{"compound": "Co2AlGa2", "space_group": "No. 164", "method": "PBEsol", "second-order elastic constant C33 [GPa]": 344.0, "second-order elastic constant C44 [GPa]": 63.81, "Drude ħω_p (rms average over x, y and z) [eV]": 4.783, "intraband plasma energy for polarisation parallel to the basal plane [eV]": 4.888, "ω_p ∥ c [eV]": 4.565, "orientationally averaged ρλ figure of merit [10⁻¹⁶ Ω m²]": 8.322}